When the point defect Te_Se (site 1 of 4) in 6R-TaSe2 in R3m (substitution level 1/16) is calculated with DFT (r2SCAN) (remark: doubtful: the cells may differ in a second way, such as a distortion that only some of them made, so their differences needn't come from the stated change), the density of states within about 0.4 eV of the Fermi energy is 0.496 states/eV per atom. We ran DFT (r2SCAN) on Si substituting for Al (14-fold site) in ScTiCu4Al2 in P4/mmm (1 in 8) and found that its unit-cell parameter a is 4.269 angstrom, its lattice parameter c is 6.084 angstrom, its average bond length at the dopant site (14 nearest neighbors) is 2.806 angstrom and its lattice volume change on a per-atom basis is -0.666 %. When the (010) surface of SiGe2N4 in P21/m (7.6 Å film) is calculated with DFT (r2SCAN), the electron affinity χ is 4.8 eV. We ran DFT (PBEsol) on the (10-10) face of Pd6SnTe2 in P-62m (film 6.4 angstroms in thickness) and found that its surface energy σ is 0.9 J/m^2. When the point defect V_K (q = 0) in KInH in R-3m (supercell size: 24 atoms) is calculated with LAK (remark: doubtful: the moment doesn't fit the electron count, so bands are partly filled on this k-mesh), the total magnetic moment per cell is 0.556 μB and the max. atomic spin moment m_s is 0.051 μB. When BaSrZrTiO6 in F-43m is calculated with DFT (PBEsol), the bulk modulus K is 173 GPa. We ran DFT (r2SCAN) on a neutral Te vacancy in LiLuTe2 in P-3m1 (36-atom cell, from the pure elements) and found that its formation energy is 4.3 eV. When the (10-10) surface of Ca2CdO3 in P-3m1 (5.9 Å film) is calculated with DFT (r2SCAN), the electron affinity χ is 2.9 eV. We ran PET-OMat-S (machine-learned potential) on Fe6ZrGe4 in R-3m (remark: not the ground state) and found that its G_VRH is 60.32 GPa, its isotropic Young's modulus in the Voigt–Reuss–Hill (VRH) scheme is 157.3 GPa, its elastic modulus C11 is 249.1 GPa, its elastic modulus C12 is 82.87 GPa, its elastic modulus C13 is 66.48 GPa and its elastic modulus C33 is 275.7 GPa. When a (110) slab of MoO2 (thickness ≈ 10 Å, Se substituted for the outermost O) is calculated with PBEsol+DMFT, the largest local d moment surviving at long times in the paramagnet is 0.267 μB, the max. instantaneous d moment is 1.735 μB and the quasiparticle mass enhancement 1/Z is 1.277. We ran DFT (r2SCAN) on the (110) surface of Zr3Ag5 in P4/mmm (11.8 Å film) and found that its density of states within about 0.2 eV of the Fermi energy is 0.619 states/eV per atom. We ran DFT (r2SCAN) on the (110) surface of Ti5Mo in P-1 (7.9 Å film) and found that its surface energy σ is 2.4 J/m^2. When the point defect Ag_Zn (site 1 of 3) in CaZn11 in I4_1/amd (substitution level 1/22) is calculated with DFT (PBEsol), the substitution energy E_sub is -0.3 eV. When the (100) face of Ta2SnSe4 in Imm2 (film 8.5 angstroms in thickness) is calculated with hybrid DFT (HSE06) (remark: doubtful: it includes the strain energy of another functional's geometry), the surface energy σ is 0.9 J/m^2. We ran hybrid DFT (HSE06) on the (010) face of HfGeSi2O8 in Cmm2 (film 9.5 angstroms in thickness) and found that its calculated lowest direct bandgap is 4.236 eV. When CoPtZn2 in Fm-3m is calculated with HSE03, the density of states within about 0.2 eV of the Fermi energy is 0.308 states/eV per atom and the average Fermi velocity is 7.167 10⁵ m/s. We ran PET-OMat-S (machine-learned potential) on ordered ScAs0.5Sb0.5 in R-3m and found that its G_VRH is 38.58 GPa, its isotropic Young's modulus in the Voigt–Reuss–Hill (VRH) scheme is 98.48 GPa, its elastic modulus C11 is 118.6 GPa, its elastic modulus C12 is 41.62 GPa, its elastic modulus C13 is 57.68 GPa and its elastic modulus C33 is 110.1 GPa. We ran hybrid DFT (HSE06) on Mn4InCo7Si4 in Fd-3m (large pair separation) and found that its density of states within about 0.4 eV of the Fermi energy is 0.193 states/eV per atom, its spin polarization near E_F is 28.23 %, its total magnetic moment per cell is 46.41 μB and its max. atomic spin moment m_s is 3.732 μB. We ran DFT (PBEsol) on W substituting for Si in TaSi2 in P3212 (1 in 18) and found that its substitution energy E_sub is 2.6 eV. When In substituting for Zn in PdCuZnAl in P4mm (1 in 8) is calculated with MACE-MPA-0 (machine-learned potential), the substitution energy E_sub is 0.4 eV. When TiC2O6 in P21/c is calculated with DFT (PBEsol), the formation energy per atom is -1.9 eV per atom. We ran HSE12s on the (10-10) face of ZrCu2Sn in P6_3/mmc (film 3.7 angstroms in thickness) and found that its calculated band gap is 0.0 eV. We ran r2SCAN+rVV10 on the (110) face of Ti2CrRh in P4/mmm (film 10.6 angstroms in thickness) and found that its density of states within about 0.2 eV of the Fermi energy is 0.673 states/eV per atom, its spin polarization near E_F is -55.34 % and its max. atomic spin moment m_s is 3.202 μB. When Mn substituting for Mg (13-fold site) in Mg3RhAg2 in P4/mmm (1 in 12) is calculated with r2SCAN+rVV10, the substitution energy E_sub is 0.3 eV.